Simulation summary

Compound; Space group; Method; Remark; Softest optical mode frequency at q = 0 (negative if unstable) [1/cm]
In7P2As3Sb2; R3m; PET-OMat-S (machine-learned potential); -; 21.55
FeCo9Pd2; P3m1; EAM (force field); -; 30.19
Ti6CrAl5; P2/m; MACE-MPA-0 (machine-learned potential); -; 106.8
Cr2PtPdNi2; P4/mmm; PET-OMat-S (machine-learned potential); not the ground state; 80.48